DFT results

DFT-r2SCAN run on AgLiO2 (space group Pmmm) finished: total magnetic moment per atom = 0.00 μ_B/atom
DFT-r2SCAN run on K2MgC4 (space group I-42d) finished: total magnetic moment per atom = 0.00 μ_B/atom
r2SCAN+U run on Fe2O4Ti (space group Imma) finished: total magnetic moment per atom = 0.00 μ_B/atom [experiment: Fe2O4Ti (ulvöspinel, Fd-3m): saturation moment per atom = 0.029 μB (in a saturating field, approximate; weak net moment of a nominal antiferromagnet)]
DFT-r2SCAN run on Li11Sm3Os2 (space group P4/mmm) (remark: 4f moments left out) finished: total magnetic moment per atom = 0.00 μ_B/atom
DFT-r2SCAN run on LuZn3 (space group Cmcm) finished: total magnetic moment per atom = 0.00 μ_B/atom
DFT-PBE run on Cl3CsYb (space group Imma) finished: total magnetic moment per atom = 0.00 μ_B/atom
r2SCAN+U run on CdV2O4 (space group I41/a) finished: total magnetic moment per atom = 0.00 μ_B/atom
r2SCAN+rVV10 run on KCuFeSe2 (space group Cccm) finished: total magnetic moment per atom = 0.00 μ_B/atom
DFT-PBE run on WOs2B (space group Pnma) finished: total magnetic moment per atom = 0.00 μ_B/atom
DFT-HSE06 run on HfI4Zr (space group P21/m) finished: total magnetic moment per atom = 0.00 μ_B/atom
DFT-PBE run on NaLaTe2 (space group R-3m) finished: total magnetic moment per atom = 0.00 μ_B/atom
r2SCAN+U run on AsLiMn2O6 (space group P1) finished: total magnetic moment per atom = 0.30 μ_B/atom